Simulation summary

r2SCAN on HSE06 geometries run on β-gallium(III) oxide, Sb(Ga) defect, charge +1, spin 1/2, on the Ga site with 6 O at a mean 2.00 Å, about Cs symmetry, nucleus: Ga with 4 O at 1.82 to 1.85 Å, 3.42 Å from the atom with the most spin, mean of 2 alike (remark: this charge is never the stable one) finished: nuclear quadrupole coupling constant (NQCC) of gallium-69 = -23.7 MHz, ∫(ρ↑ − ρ↓) dV over the atom's Voronoi cell = 0.009 electrons
r2SCAN on HSE06 geometries run on wurtzite GaN [P63mc], Be on Ga's site next to Ca on Ga's site, charge -1, spin 1/2, about C1 symmetry, nucleus: Ga with 4 N at 1.94 to 1.96 Å, 3.25 Å from the atom with the most spin finished: nuclear quadrupole coupling constant (NQCC) of gallium-69 = -8.44 MHz, ∫(ρ↑ − ρ↓) dV over the atom's Voronoi cell = -0.003 electrons
DD-PBE0 on HSE06 geometries run on IGZO [P2/m], Tc on the Ga site, Ga and Zn ordered in rows, charge +1, spin 3/2, about Cs symmetry, nucleus: Ga with 5 O at 1.86 to 2.21 Å, 3.41 Å from the atom with the most spin, mean of 2 alike finished: nuclear quadrupole coupling constant (NQCC) of gallium-69 = 13.6 MHz, ∫(ρ↑ − ρ↓) dV over the atom's Voronoi cell = 0.012 electrons
DD-PBE0 on HSE06 geometries run on HfZrO4 [Pc], Ga on Hf's site next to Si on Hf's site, polar orthorhombic phase, Hf and Zr in alternate (001) planes, charge 0, spin 1/2, about C1 symmetry, nucleus: Ga with 4 O at 1.89 to 1.96 Å, part of the defect, 2.89 Å from the atom with the most spin (remark: a lower, rearranged state exists) finished: nuclear quadrupole coupling constant (NQCC) of gallium-69 = 23.4 MHz, ∫(ρ↑ − ρ↓) dV over the atom's Voronoi cell = -0.001 electrons
DD-PBE0 on HSE06 geometries run on 4H-silicon carbide [P6_3mc, hexagonal], Ga(Si)-S(C) associate, 4H polytype, charge 0, spin 1/2, on the hexagonal site of C and the hexagonal site of Si, about C1 symmetry, nucleus: Ga with 3 C at 1.94 to 1.95 Å and 1 S at 2.28 Å, part of the defect, 3.63 Å from the atom with the most spin (remark: may not be the lowest state of this charge; the cell is far too small for this state; sensitive to the k-mesh) finished: nuclear quadrupole coupling constant (NQCC) of gallium-69 = 69.0 MHz, ∫(ρ↑ − ρ↓) dV over the atom's Voronoi cell = 0.000 electrons
r2SCAN on HSE06 geometries run on rutile germania [P4_2/mnm, tetragonal], Ga(Ge) defect, charge 0, spin 1/2, about Cs symmetry, nucleus: Ga with 6 O at 1.88 to 2.06 Å, part of the defect, 2.06 Å from the atom with the most spin finished: nuclear quadrupole coupling constant (NQCC) of gallium-69 = -12.1 MHz, ∫(ρ↑ − ρ↓) dV over the atom's Voronoi cell = -0.005 electrons
r2SCAN on HSE06 geometries run on magnesia [Fm-3m, cubic], Ga(Mg)-Ga(Mg) associate, charge -1, spin 1/2, about C2h symmetry, nucleus: Ga with 5 O at 2.13 to 2.44 Å, part of the defect and with the most spin, mean of 2 alike (remark: this charge is never the stable one) finished: nuclear quadrupole coupling constant (NQCC) of gallium-69 = 7.65 MHz, ∫(ρ↑ − ρ↓) dV over the atom's Voronoi cell = 0.258 electrons
HSE06 run on monoclinic zirconium dioxide, Ga(Zr)-La(Zr) associate, charge -1, spin 1/2, about C1 symmetry, nucleus: Ga with 5 O at 1.91 to 2.05 Å, part of the defect, 2.89 Å from the atom with the most spin (remark: this charge is never the stable one) finished: nuclear quadrupole coupling constant (NQCC) of gallium-69 = -11.7 MHz, EFG asymmetry parameter η = 0.49, ∫(ρ↑ − ρ↓) dV over the atom's Voronoi cell = -0.005 electrons, atomic s spin population ρs (PAW sphere) = -0.002 electrons, integrated p spin density inside the atomic PAW sphere = -0.004 electrons
HSE06 run on wurtzite AlN [P63mc], Ga on Al's site next to Hf on Al's site, charge 0, spin 1/2, about C1 symmetry, nucleus: Ga with 4 N at 1.93 to 1.95 Å, part of the defect, 3.14 Å from the atom with the most spin finished: nuclear quadrupole coupling constant (NQCC) of gallium-69 = 6.38 MHz, EFG asymmetry parameter η = 0.69, ∫(ρ↑ − ρ↓) dV over the atom's Voronoi cell = 0.009 electrons, atomic s spin population ρs (PAW sphere) = -0.001 electrons, d-orbital spin population in the atom's PAW sphere = 0.002 electrons